a-InGaZnO4 cooled at a rate of 3 × 10¹² K/s, O atom (bonded to 2 In, 1 Ga and 1 Zn; 3.60 Å from the defect) at an O vacancy (charge 0; the missing O was bonded to 2 In, 1 Ga and 1 Zn; nearest metals Ga at 1.5 Å, Zn at 1.8 Å, In at 2.0 Å, In at 2.5 Å and Zn at 3.3 Å) by LAK on r²SCAN geometries (remark: such values missed their lab check; a learned potential made the glass) -> nuclear quadrupole coupling constant C_Q of ¹⁷O 2.89 MHz